Calculated properties

Er-doped antipolar orthorhombic Pbca ZrO$_2$ with 6.25% Er on the cation sites and 1.56% charge-compensating O vacancies on the O sites, -2% biaxial strain relative to the polar phase's (001) plane, lowest-energy orientation for this phase, one Zr$_{30}$Er$_2$O$_{63}$ SQS cell | r²SCAN (remark: not checked against measurements) | shortest lattice parameter of the pseudocubic cell: 4.985 angstrom | pseudocubic lattice parameter b$_{pc}$, with a$_{pc}$ ≤ b$_{pc}$ ≤ c$_{pc}$: 5.189 angstrom | largest pseudocubic lattice parameter: 5.291 angstrom
polar orthorhombic (Pca21) ZrO$_2$ with Sn on 6.25% of the cation sites, -2% biaxial strain relative to the polar phase's (111) plane, lowest-energy orientation for this phase, one Zr$_{30}$Sn$_2$O$_{64}$ SQS cell | r2SCAN+rVV10 (remark: not checked against measurements) | shortest lattice parameter of the pseudocubic cell: 5.026 angstrom | pseudocubic lattice parameter b$_{pc}$, with a$_{pc}$ ≤ b$_{pc}$ ≤ c$_{pc}$: 5.040 angstrom | largest pseudocubic lattice parameter: 5.227 angstrom
lanthanum-doped HfO$_2$ in the polar Pca2_1 phase, La on 6.25% of cation sites with compensating V_O on 1.56% of O sites, +3% biaxial strain relative to the polar phase's (001) plane, lowest-energy orientation for this phase, one Hf$_{30}$La$_2$O$_{63}$ SQS cell | LDA (remark: not checked against measurements) | shortest lattice parameter of the pseudocubic cell: 4.909 angstrom | pseudocubic lattice parameter b$_{pc}$, with a$_{pc}$ ≤ b$_{pc}$ ≤ c$_{pc}$: 5.153 angstrom | largest pseudocubic lattice parameter: 5.368 angstrom
La-doped antipolar orthorhombic Pbca Hf$_{0.5}$Zr$_{0.5}$O$_2$ with 12.5% La on the cation sites and 3.12% charge-compensating O vacancies on the O sites, +2% biaxial strain relative to the polar phase's (001) plane, lowest-energy orientation for this phase, one Hf$_{14}$Zr$_{14}$La$_4$O$_{62}$ SQS cell | r²SCAN (remark: not checked against measurements) | shortest lattice parameter of the pseudocubic cell: 5.030 angstrom | pseudocubic lattice parameter b$_{pc}$, with a$_{pc}$ ≤ b$_{pc}$ ≤ c$_{pc}$: 5.228 angstrom | largest pseudocubic lattice parameter: 5.414 angstrom
antipolar orthorhombic ZrO$_2$ (Pbca) with 6.25% of the cations replaced by La and 3.12% of the anions by F, zero stress, one Zr$_{30}$La$_2$O$_{62}$F$_2$ special quasirandom structure (SQS) | r²SCAN (remark: not checked against measurements) | shortest lattice parameter of the pseudocubic cell: 5.096 angstrom | pseudocubic lattice parameter b$_{pc}$, with a$_{pc}$ ≤ b$_{pc}$ ≤ c$_{pc}$: 5.150 angstrom | largest pseudocubic lattice parameter: 5.293 angstrom
HfO$_2$ with the monoclinic P21/c structure and dual cation substitution by Ca (3.12%) and Mo (3.12%), zero stress, one Hf$_{30}$CaMoO$_{64}$ special quasirandom structure (SQS) | GGA-PBEsol (remark: not checked against measurements) | shortest lattice parameter of the pseudocubic cell: 5.101 angstrom | pseudocubic lattice parameter b$_{pc}$, with a$_{pc}$ ≤ b$_{pc}$ ≤ c$_{pc}$: 5.180 angstrom | largest pseudocubic lattice parameter: 5.269 angstrom
antipolar orthorhombic (Pbca) HfO2, clamped to the polar phase's (101) plane at +3% biaxial strain, in its own lowest orientation | r2SCAN+rVV10 (remark: not checked against measurements) | shortest lattice parameter of the pseudocubic cell: 5.087 angstrom | pseudocubic lattice parameter b$_{pc}$, with a$_{pc}$ ≤ b$_{pc}$ ≤ c$_{pc}$: 5.135 angstrom | largest pseudocubic lattice parameter: 5.169 angstrom
antipolar orthorhombic HfO$_2$ (Pbca) with 3.12% of the cations replaced by Y and 1.56% of the anions by H, zero stress, one Hf$_{31}$YO$_{63}$H special quasirandom structure (SQS) | GGA-PBEsol (remark: not checked against measurements) | shortest lattice parameter of the pseudocubic cell: 4.999 angstrom | pseudocubic lattice parameter b$_{pc}$, with a$_{pc}$ ≤ b$_{pc}$ ≤ c$_{pc}$: 5.056 angstrom | largest pseudocubic lattice parameter: 5.221 angstrom